DFT-PBE gives P$_{\mathrm{Ge}}$ in Sn$_2$CGe (P-4m2, #115) (1 in every 8 substituted) (remark: doubtful) a substitution energy E$_{sub}$ of -0.50 eV. DFT (LDA) gives Ti$_{\mathrm{Hf}}$ in SnNbHfS$_6$ (P3m1, #156) (1 in every 4 substituted) (remark: doubtful: it includes the strain energy of another functional's geometry) a substitution energy E$_{sub}$ of 0.73 eV. LAK gives Ag$_{\mathrm{Co}}$ in Ni$_2$CoS$_4$ (I4$_1$/amd, #141) (1 in every 4 substituted) (remark: doubtful: it includes the strain energy of another functional's geometry) a substitution energy E$_{sub}$ of 0.53 eV. MACE-MPA-0 (machine-learned potential) gives S substituting for I in InI (Cmcm) (1 in 12) (remark: doubtful: it includes the strain energy of another functional's geometry) a substitution energy E$_{sub}$ of 1.11 eV. MACE-MPA-0 (machine-learned potential) predicts that N$_{\mathrm{B}}$ in LiB$_2$C$_4$ (Cmmm, #65) (1 in every 8 substituted) has a substitution energy E$_{sub}$ of -1.21 eV. vdW-DF predicts that Te$_{\mathrm{Br}}$ in matlockite-type PbFBr (1 in every 8 substituted) (remark: doubtful: it includes the strain energy of another functional's geometry) has a substitution energy E$_{sub}$ of 2.95 eV. DFT-r2SCAN predicts that I$_{\mathrm{Se}}$ (next to 3 Bi) in a sheet of Bi$_3$SbSe$_3$Te$_3$ (1 in every 6 substituted) has a substitution energy E$_{sub}$ of 0.43 eV. r²SCAN+rVV10 predicts that Pt$_{\mathrm{Au}}$ in beta-AuTi$_3$ (1 in every 8 substituted) (remark: doubtful: it includes the strain energy of another functional's geometry) has a substitution energy E$_{sub}$ of -1.21 eV. DFT-PBEsol predicts that S$_{\mathrm{Sb}}$ in AlInPSb (R3m, #160) (1 in every 7 substituted) has a substitution energy E$_{sub}$ of -1.12 eV. rVV10 predicts that Bi$_{\mathrm{Mo}}$ (site 1 of 3) in Mo$_3$WSe$_2$Te$_6$ (P3m1, #156) (1 in every 9 substituted) has a substitution energy E$_{sub}$ of 2.81 eV. SevenNet-l3i5 (machine-learned potential) predicts that Sr substituting for Ca in cubic perovskite CaSnO3 (Pm-3m) (1 in 8) has a substitution energy E$_{sub}$ of -0.56 eV. DFT-PBEsol predicts that Pt$_{\mathrm{Ni}}$ in epsilon-FeSi-type NiSi (1 in every 16 substituted) has a substitution energy E$_{sub}$ of 0.43 eV.